DFT results

crystal & symmetry & system & method & remark & result \\
\hline
bixbyite yttrium oxide & - & interstitial H adjacent to an O self-interstitial, charge 0, spin 1/2, about C1 symmetry, nucleus: Y with 7 O at 2.25 to 2.36 Å, 2.25 Å from the atom with the most spin & r2SCAN on HSE06 geometries & this charge is never the stable one; the isotropic part lacks core polarization & isotropic hyperfine constant a of yttrium-89 7.13 MHz; axial component b of the ⁸⁹Y hyperfine tensor (where A∥ = a + 2b) -0.62 MHz \\
antipolar o-HfO$_2$ (Pbca) with 6.25% Y cation substitution compensated by 1.56% vacancies on the O sublattice & - & -1% biaxial strain relative to the polar phase's (001) plane, lowest-energy orientation for this phase, one Hf$_{30}$Y$_2$O$_{63}$ SQS cell & r2SCAN & not checked against measurements & relative energy with respect to the ferroelectric Pca2_1 film -16.2 meV per formula unit \\
Br abstraction from ZrBr$_4$* by adsorbed Al(N(CH$_3$)$_2$)2, giving Al(N(CH$_3$)$_2$)2Br* and ZrBr$_3$*, on D023-structured ZrAl$_3$(110) with Al termination & - & - & rev-vdW-DF2 & - & Zr–Br distance in the transition state, breaking bond 4.24 Å; length of the forming Al-Br bond in the transition state 3.04 Å; magnitude of the imaginary vibrational wavenumber at the saddle point, slab kept rigid 57 cm⁻¹; q$_{Bader}$(ads) at the TS -1.97 e; zero-point vibrational energy correction to the forward reaction barrier 0.00 eV \\
the aqueous equilibrium [Ge(C2O4)2(OH)2]²⁻ + C2H2O4 ⇌ [Ge(C2O4)3]²⁻ + 2 H2O & - & ligand, in any protonation state: oxalate & ωB97M-V/C-PCM//B3LYP-D4 with no outer waters & not checked against measurements, and ωB97M-V/SMD's mean absolute error on binding constants is 9.3 log units & log10(K$_{eq}$) at T = 25 °C 10.6 \\
bixbyite indium oxide & Ia$\bar{3}$ & As incorporated on the O sublattice, q = +3, As relaxed off-site to a vacancy–interstitial-like geometry, no electron–phonon scattering, defect density 1e20 cm⁻³ & PBEsol (partly with r2SCAN force constants) + T-matrix and Boltzmann transport & the same calculation in r2SCAN missed its lab check on dopants that give free carriers; the defect's scattering is probably a little low & mode-averaged phonon-defect scattering rate at ν = 0.5 THz 0.44 ns⁻¹; mode-averaged phonon-defect scattering rate at ν = 1 THz 13 ns⁻¹; mode-averaged phonon-defect scattering rate at ν = 1.5 THz 160 ns⁻¹; mode-averaged phonon-defect scattering rate at ν = 2 THz 150 ns⁻¹; mode-averaged phonon-defect scattering rate at ν = 3 THz 170 ns⁻¹; mode-averaged phonon-defect scattering rate at ν = 4 THz 150 ns⁻¹ \\
Si$_3$N$_4$ on polar GaN surfaces & - & Ga atom (bonded to 3 N at 1.98 to 2.06 Å and 1 Ga at 2.61 Å; 1.8 Å from the defect's centre; 6.1 Å into the GaN from the interface at the Ga face (0001) of GaN) at an N vacancy (charge -1; 6.0 Å into the GaN from the interface at the N face (000-1) of GaN) in a stack & PBEsol ΔSCF on HSE06 geometries & atoms' shifts narrowly missed their lab check; one small model of the interface & Ga 2p core-level shift relative to the mean binding energy inside defect-free GaN -0.84 eV; initial-state term of the Ga 2p XPS chemical shift, measured from the mean peak position within the GaN layer of the defect-free model -0.33 eV; screening contribution to the Ga 2p core-level shift, referenced to the average inside the GaN without the defect -0.51 eV \\
an interstitial N2 molecule in amorphous Ga-Zn oxide (Ga:Zn = 1:2) & - & charge 0, as an N2 molecule, with N bonded to Zn at 2.33 Å, and N bonded to no metal & r2SCAN & a learned potential made the glass & bond distance R_N–N 1.093 Å; wavenumber of the highest harmonic normal mode of the defect in a frozen host 2405 cm⁻¹; Bader charge averaged over those N atoms -0.02 e \\
additional Ar atom in a-Ta$_4$N$_5$ & - & in one cell, at the most stable site, with nearby atoms N 2.53, N 2.57, Ta 2.58, N 2.69, N 2.70, N 2.77, N 2.86, Ta 3.00, Ta 3.05, Ta 3.12 Å away & r2SCAN & a learned potential made the glass & Bader effective charge of Ar -0.09 e; est. partial vol. of Ar 14.2 Å3; maximum host-atom displacement d$_{max}$ (found for tantalum) 0.71 Å \\
ordered Mg$_{0.25}$Zn$_{0.75}$Se & P$\bar{4}$3m & Ge incorporated on the Mg sublattice, alloy with an ordered atomic arrangement & DD-RSH-CAM & a charge may not be stable & zero-phonon line for hole capture in charge state +1 1.78 eV; Franck–Condon shift for hole capture at charge +1 0.69 eV; average phonon energy ⟨ħω⟩ for hole trapping at a defect of charge +1 22 meV; lower bound on the Huang–Rhys factor S for hole capture in charge state +1 31.2; ΔE$_b$ (classical, nonradiative hole capture, q = +1) 0.43 eV; luminescence peak if a centre of charge +1 captures a hole radiatively 1.09 eV \\
reaction Mo(PhMe)2* → Mo(cyclo[C(CH2)CHCHCHCHCH])(PhMe)* + H* on Mo(110) precovered with 9.1 O per nm² & - & lateral cell area: 1.75 nm² & rev-vdW-DF2 & this method missed its lab check on clean surfaces' barriers; the barrier may be too high, as the path starts above the reactants' lowest state; the layer rearranges into a higher form than its reference, and a lower one may exist; any barrier to entering the layer is left out & saddle-point energy with respect to the gaseous reactant -0.49 eV \\
F-covered diamond(111) at 1 monolayer (F : top C = 1:1) & - & etch step (*C)3CF + HF(g) → (*C)2CF2 + *CH (HF breaking the C-C back bond), 0.88 nm² slab model & HSE06-D3(BJ)//r2SCAN+rVV10 with a ωB97M-V cluster correction & not checked against measurements & ΔE$_{ads}$ prior to reaction (< 0 when bound) -0.07 eV; ΔE (separated reactants → product) 8.20 eV \\
unfunctionalized RuO$_2$(110) & - & ordered monolayer of the amine C6H7N (R-NH2 → RNH2*, R = phenyl), 2-molecule cell, 3.4 molecules/nm² & BEEF-vdW on rev-vdW-DF2 geometries & this kind of calculation missed its lab check; r2SCAN+rVV10's magnetism here may be an artefact; such changes were mostly too negative; without spin, though the layer may be magnetic & work function change upon coating -1.72 eV \\
the reaction Co(iPr-amd)2* → Co(CH3CH(CH2)NC(CH3)NCH(CH3)CH3)(iPr-amd)* + H* on Co/Si-terminated CoSi(100) precovered with 14.1 Si per nm² & - & 1.56 nm² cell, iPr-amd: N,N'-diisopropylacetamidinate & harmonic transition-state theory on r2SCAN+rVV10//rev-vdW-DF2 & the same calculation in rev-vdW-DF2 missed its lab check on clean surfaces' barriers; the surface itself rearranges; DFT didn't follow the whole path; the slab's lower magnetic state isn't used; may be too fast, as any rise to the separated fragments isn't counted; may be bound too weakly, as this method favours another spin & log10(k$_f$/s⁻¹) at 200 °C -9.6; log10(k$_f$/s⁻¹) at 300 °C -5.7; log10(k$_f$/s⁻¹) at 400 °C -2.9; log10 of the reactive uptake coefficient per gas-surface collision at T = 300 °C -11.9 \\
elementary step RuCl* → Ru* + Cl* on the (110) surface of RuAl with mixed Al/Ru termination & - & - & rev-vdW-DF2 & this method puts whole depositions too far uphill & reaction energy relative to isolated adsorbed species, without coadsorbate interactions 0.26 eV \\
aqueous conversion of [Y(C6H5O2)(H2O)6]²⁺ (dodecahedral, singlet, ligand bound by 1 phenolic O and 1 phenolic OH, protonated at coordinated phenolic O) to [Y(C6H5O2)(H2O)7]²⁺ (square antiprismatic, singlet, ligand bound by 1 phenolic O, protonated at phenolic O) & - & balanced by liquid water; ligand, in any protonation state: catecholate & r2SCAN-D4/SMD//B3LYP-D4 with no outer waters & not checked against measurements & ΔG°(25 °C) 8.5 kJ/mol \\
alpha-alumina & R$\bar{3}$c & Zn incorporated on the Al sublattice adjacent to Zr incorporated on the Al sublattice, charge -1, spin 1/2, about C1 symmetry, nucleus: Zr with 6 O at 1.96 to 2.23 Å, part of the defect and with the most spin & HSE06 & - & Voronoi spin population of the atom 0.703 electrons; atomic s spin population ρ$_s$ (PAW sphere) 0.059 electrons; integrated p spin density inside the atomic PAW sphere -0.002 electrons; d-projected spin magnetization within the atom's PAW sphere 0.556 electrons; f-electron spin density integrated over the atomic PAW sphere 0.001 electrons \\
zinc-blende GaAs & F-43m & Cu on Ga's site next to Sn on Ga's site, in its lowest form at each charge & r2SCAN & - & lowest diagonal component of the elastic dipole tensor in its principal axes, for charge state -1 and a Fermi level at the valence band edge (positive if it swells the crystal) 2.6 eV; elastic dipole tensor, middle principal component, q = -1, E$_F$ at VBM, positive if the defect expands the lattice 2.7 eV; maximum eigenvalue of the elastic dipole tensor P$_{ij}$ for q = -1 and E$_F$ = E$_{VBM}$ (positive = expansive) 2.9 eV \\
TiB$_2$ (titanium diboride) & P6/mmm & Ta incorporated on the Ti sublattice & optB86b-vdW on r2SCAN geometries & not checked against measurements; may not be converged with the cell's size & heat of solution of tantalum (references: bulk Ta and bulk Ti) 0.81 eV \\
first transition state in the aqueous cleavage of the Si-Ge bond of SiH2-Ge on an edge of a ten-atom cage cut from silicon and capped with H, as on a (100) face, with Si elsewhere (a cluster model of SiGe) by HF2⁻ & - & 3 further explicit waters, etchant at 1 mol/L, associative path; at this point: Si-F forms & B3LYP-D4/C-PCM & - & silicon–germanium separation along the bond to the leaving group 2.467 Å; magnitude of the imaginary vibrational frequency 111 cm⁻¹; incipient Si–F bond length 2.210 Å; attack angle relative to the bond to the leaving group 173 degrees \\
GaN(0001), with OH on three in four of the top Ga atoms and H2O on the rest & - & reaction O-H* + Ti(NMe2)4 → O-Ti(NMe2)3* + HNMe2 (first ligand exchange), 1.05 nm² cell & HSE06-D3(BJ)//r2SCAN+rVV10 & r2SCAN+rVV10 missed its lab check on barriers; a higher saddle may lie on the way; includes a rearrangement after desorption; other bonds change too; the polar slab has an unscreened field; the saddle covers only a later part of the step; the saddle may be that of another motion & effective energy barrier including the desorption step (largest climb from any state to any later state) 0.05 eV \\
beryllium- and zirconium-codoped wurtzite GaN, with 4.17% and 4.17% of cation sites occupied, respectively & - & zero stress, single Ga$_{44}$Be$_2$Zr$_2$N$_{48}$ SQS, lowest-energy unconstrained switching path found, 48 f.u. reversed & LDA & not checked against measurements & polarization switching barrier 113.7 meV per formula unit \\
β-Si3N4(0001) with 6.0 NH2 and 6.0 NH per nm², then modified (NH2 replaced by F: 0.7 per nm²) & - & recoil ejection of SiF from the surface, kick along the outward normal to the group SiF as a whole, which has 3 Si-N bonds to the surface and whose Si lies 2.32 Å below the highest atom, 1.50 nm² cell at 0 K, one trajectory after a recoil of 21.81 eV & r2SCAN molecular dynamics & - & maximum slab-atom displacement d$_{max}$ as the SiF clears the surface 1.38 Å \\
(0001) face of low quartz (α-SiO$_2$), terminated by geminal silanols at 9.7 per nm² & - & N atom (in C6H20AlN3; bonded to 2 C and Al) of reacted Al(NMe2)3 (turned into C6H20AlN3 (with H2 from the slab, on O)), 0.70 nm⁻² coverage & r2SCAN+rVV10 & other products may be lower & minimum N–C bond length 1.44 Å; maximum bond distance r$_{max}$(N–C) 1.45 Å; d(N–Al) 1.78 Å; vertical offset Δz from the highest non-H atom of the pre-adsorption surface 2.7 Å \\
hydroxylated w-ZnO(0001) with a bridging OH coverage of 5.6 nm⁻² & - & O atom (bonded to C, and to Zn of the surface; accepting an H bond from O) of intact adsorbed CO, 0.92 nm⁻² coverage & r2SCAN ΔSCF on r2SCAN+rVV10 geometries & the slab has an unscreened polarization field; the slab's own field lowers the top's lines by roughly 0.2 eV against the substrate's; a bond of the surface opens & O 1s binding energy (referenced to the vacuum level of the adsorbate-free surface, calibrated to one measured line) 534.31 eV; O 1s CLS relative to the substrate component 1.03 eV; initial-state contribution to the O 1s core-level shift relative to the substrate peak 0.31 eV \\